surface reaction Al(CH3O)(CH3)2_ads → Al(CH3O)(CH3)_ads + CH3_ads on Al3Ta(110), Al termination; rev-vdW-DF2 (remark: this method missed its lab check; only an estimate, as no saddle converged; the top lies below the separated reactants or products); activation barrier from the adsorbed reactant 0.10 eV; energy of the transition state relative to the gas-phase reactant -1.89 eV
As substituting for Si at the coincidence interface of C54 TiSi2(001) with Si-terminated 3C-SiC(111), one solute atom per 0.59 nm², matched at 3:7 surface cells, rotated by 10.7°, SiC strained by 1.6% and 1%, with a the shortest axis and c the longest; r2SCAN (remark: this method missed its lab check; an idealized interface, with no sites tried inside the SiC); Rice-Wang change in the work of separation per solute atom (negative if embrittling) (solute on the TiSi2 fracture surface) -0.77 eV; change in the work of separation per area (solute on the TiSi2 fracture surface) -0.21 J/m²
AlHf (#63), Hf self-interstitial (Hf_i); RPBE + transition-state theory with r2SCAN vibrations (remark: the same calculation in r2SCAN missed its lab check on diffusion in compounds; its lowest form is Hf on Al's site plus Al interstitial; a lower path may exist); log10 of the defect's own diffusion coefficient in cm²/s at 300 °C (along b) -17.9
Al grown pseudomorphically on Fe(100); PBEsol (remark: the same calculation in r2SCAN+rVV10 missed its lab check on wetting); energy per atom to add monolayer 1 from the unstrained bulk metal (negative if it wets) -1.26 eV; energy per atom to add monolayer 2 from the unstrained bulk metal 0.00 eV; energy per atom to add monolayer 3 from the unstrained bulk metal 0.01 eV; change in surface energy from the first monolayer, against the bulk metal -2.60 J/m²; binding energy per atom of the first monolayer against free atoms (positive if bound) 5.07 eV; energy per atom to bury the first monolayer under the substrate's top layer 0.65 eV
single Ru atom on freestanding pristine monolayer PtS2 in the 1T phase, adatom at its adsorption site, supercell with 48 sheet atoms; HSE06+rVV10 on r2SCAN+rVV10 geometries; highest filled level relative to the vacuum (on the atom's side) -5.70 eV; lowest empty level relative to the vacuum (on the atom's side) -4.50 eV
ferroelectric orthorhombic HfO2, C substitutional on O (CO), charge +3, spin 1/2, on the O site with 4 Hf at a mean 2.18 Å, about C1 symmetry, nucleus: C with 2 O at 1.39 Å and 3 Hf at 2.25 to 2.74 Å, part of the defect and with the most spin; r2SCAN on HSE06 geometries (remark: the electron may be partly the host's own; in a test radical the isotropic part was over 25% off the all-electron value); isotropic ¹³C hyperfine coupling a 135 MHz; axial ¹³C hyperfine coupling b (A∥ = a + 2b) 67.8 MHz
silicon-doped InP (F-43m) with a dopant concentration of 7.3×10²⁰ atoms/cm³ (3.7% of the phosphorus replaced), periodic doping, neutral charge state, lattice vectors held at pristine r2SCAN+rVV10 values, SOC off; HSE06 on r2SCAN geometries (remark: not checked against measurements); Fermi level below the valence band edge (undoped host with as many holes in rigid bands) 0.204 eV; density of states at the Fermi level (undoped host with as many holes in rigid bands) 5.5e+21 per eV per cm³
amorphous SiO2 with 4.1 OH/nm², reaction O-H* + Ir(acac)3 → O-Ir(acac)2* + Hacac (Ir(acac)3 = tris(acetylacetonato)iridium) at a full inhibitor layer of (dimethylamino)trimethylsilane (bound by SiMe3(NMe2) + H* → SiC3H9* + C2H7N; 2.8 per nm²), less one molecule per cell,, 10 Pa gas pressure, 1.45 nm² cell; transition-state theory on rev-vdW-DF2//r2SCAN+rVV10 (remark: not checked against measurements; from a constrained structure, not a true saddle; one patch of a glass that a learned potential made; the slab has a lower form; the top may be a constrained point on the way into the layer; with estimated vibrations); log10 of the net rate per site in s⁻¹, ignoring competing reactions (150 °C) -23.6; log10 of the net rate per site in s⁻¹, ignoring competing reactions (250 °C) -20.0; log10 of the net rate per site in s⁻¹, ignoring competing reactions (350 °C) -17.5
amorphous mixed oxide of indium, gallium and zinc in the atomic proportions 5:1:6, O atom (bonded to 2 In and 1 Zn; to 2 In and 2 Zn without the defect; 1.79 Å from the defect) at an O vacancy (charge +2; the missing O was bonded to 2 In and 2 Zn; nearest metals In at 2.5 Å, Zn at 2.6 Å, Zn at 2.6 Å, Zn at 2.6 Å and In at 2.7 Å); r2SCAN (remark: not checked against measurements; a learned potential made the glass; without the cell's charged background, about 0.2 eV higher per unit of positive charge; with the core hole its sign may differ); initial-state O 1s binding-energy shift (relative to its element's mean in the defect-free film) 0.10 eV; initial-state O 1s binding-energy shift (relative to the same atom without the defect) 0.06 eV
Zn(C2H5)2/Ir(111) (clean surface), coverage 0.98 per nm², reacted: split into ZnC2H5 (on Ir) and C2H5 (on Ir), 1 Zn-C bond opened; r2SCAN+rVV10; shortest bond from adsorbate Zn to surface Ir 2.58 Å; shortest bond from adsorbate C to surface Ir 2.12 Å
atomic nickel adsorbed as a layer on Si-terminated NiSi2(111), supercell area of 1.15 nm²; rev-vdW-DF2 (remark: the surface itself rearranges; may be far too high, as forms that rebuild the surface were set aside); work function (23.4 per nm²) 4.83 eV; mean Bader charge per adsorbate (23.4 per nm²) -0.23 e
bare C54-TiSi2(001), surface Ti atom (bonded to 8 Si, and to O of the adsorbate; level with the adsorbate-free surface's top heavy atom; one of 2 alike) beside intact adsorbed CF3COOH, coverage 0.64 per nm²; r2SCAN ΔSCF on r2SCAN+rVV10 geometries (remark: its lab check passed, but had no case like this; the thin slab distorts; the surface is metastable, as it has a lower form); core-level Ti 2p3/2 binding-energy shift (relative to the substrate's own line) 0.56 eV; initial-state part of the Ti 2p3/2 shift (relative to the substrate's own line) 0.92 eV; final-state (screening) part of the Ti 2p3/2 shift (relative to the substrate's own line) -0.36 eV